First-principles data

* monoclinic HfO2 (space group P21/c), Sr on Hf's site next to Zr on Hf's site, charge -1, spin 1/2, about C1 symmetry, nucleus: Hf with 7 O at 1.97 to 2.28 Å, 2.1 Å from the atom with the most spin: DD-PBE0 on HSE06 geometries (remark: the isotropic part lacks core polarization) isotropic ¹⁷⁷Hf hyperfine coupling a -21.8 MHz, axial ¹⁷⁷Hf hyperfine coupling b (A∥ = a + 2b) -1.07 MHz